Crystal & Symmetry & System & Theory & Strain normal to the (0001) plane [%] \\
\hline
Pb$_{3}$Ge$_{3}$WO$_{12}$ & #146 & +2% biaxial strain in the (0001) plane & PBEsol & -1.437 \\
kochkarite (Bi$_{4}$PbTe$_{7}$) & - & +1.5% biaxial strain in the (0001) plane & PBE+D3(BJ) & -1.637 \\
CuPt-ordered InGaAs2 & R3m & -1.5% biaxial strain in the (0001) plane & PBEsol & 0.870 \\
GeBi$_{2}$Sb$_{2}$Te$_{7}$ & #156 & +0.5% biaxial strain in the (0001) plane & rev-vdW-DF2 & -0.560 \\